Computed values

compound & symmetry & system & method & energy of cleavage [J/m²] \\
\hline
nickel monoselenide (NiSe) & P4/nmm, #129 & atomically thin sheet, number of layers: 4 & PBE+D3(BJ) & 0.9 \\
MoSeTe & P6_3mc, #186 & atomically thin sheet, number of layers: 2 & r2SCAN+rVV10 & 0.4 \\
graphite (carbon) & P6_3/mmc, #194 & atomically thin sheet, number of layers: 4 & rev-vdW-DF2 & 0.4 \\
WSeTe & P-3m1 & sheet, 2 layers & rVV10 & 0.5 \\